DFT results

Formula	System	Method	Remark	Result
SiO2 (amorphous, 4.1 surface OH per nm²)	C atom (in C3H7AlO; bonded to 3 H and C; one of 2 alike) of the adsorbed product of the step O-H* + O-AlMe(OiPr)* → (O)2Al(OiPr)* + CH4 (earlier: AlMe2(OiPr) monomer binds at O-H and loses Me as CH4), at a coverage of 0.69/nm²	r²SCAN+rVV10	one small patch, and a learned potential made the glass; the surface is metastable, as it has a lower form; the product may have lower forms	C–H bond length 1.09 Å; interatomic distance between bonded C atoms 1.52 Å; height above the topmost non-hydrogen atom of the adsorbate-free surface 3.5 Å
Ru(0001) with 1 ML of H in fcc sites	C atom (bonded to H and 2 C, and to 2 Ru of the surface) of intact adsorbed 3-hexyne, at a coverage of 0.99/nm²	r²SCAN+rVV10	at best metastable, as a reacted form is lower; a bond of the surface opens	C–H bond length 1.13 Å; d_min(C–C) 1.40 Å; largest bond length d(C–C) 1.52 Å; smallest r(C–Ru) to a substrate atom 2.25 Å; maximum bond length r_max(C–Ru_surf) 2.52 Å; height above the topmost non-hydrogen atom of the adsorbate-free surface 2.1 Å